1. Tl2GeTeO6 (space group R3, #146): r2SCAN+rVV10 formation energy -1.33 eV/atom
2. Cd3ZnTe4 (space group R3m, #160): HSE06 calculated direct band gap 1.57 eV, calculated band gap with SOC 1.26 eV
3. Ti4BeN2 (space group Cmcm, #63): PBEsol crystal density 4.77 g cm⁻³, electronic density of states at the Fermi level N(EF) 0.39 per eV per atom
4. ScHf6N (space group C2/c): r2SCAN+rVV10 formation energy -0.53 eV/atom
5. Sr2YAg5S6 (space group C2/m, #12), (20-1) slab: r²SCAN surface energy γ 0.59 J/m2
6. Nd2Hg7 (space group P-3m1, #164): r²SCAN average volume per atom 24.5 A^3/atom
7. Fe3Co7 (space group C2/m, #12), dilute Ta dopant: r²SCAN Ta solution enthalpy 0.38 eV, enthalpy of solution of Ta at saturation 0.79 eV, change in supercell volume due to one Ta atom 6.4 Å3
8. Ti3SiC (space group Pm-3m), (100) surface: r²SCAN adsorption energy E_ads of H at the r2SCAN level -0.851 eV
9. rock salt zirconium(III) nitride, (001) slab: r²SCAN workfunction 2.10 eV; vs measured: ZrN (Fm-3m): work function 3.9 eV
10. Sr2FeUO6 (space group P21/c, #14): r2SCAN+U average volume per atom 14.0 A^3/atom
11. BeZnSi2As4 (space group I-4, #82): HSE06 average volume per atom 20.2 A^3/atom
12. BaCu2GeS4 (space group P3121, #152), (0001) slab: r2SCAN+rVV10 surface energy γ 0.72 J/m2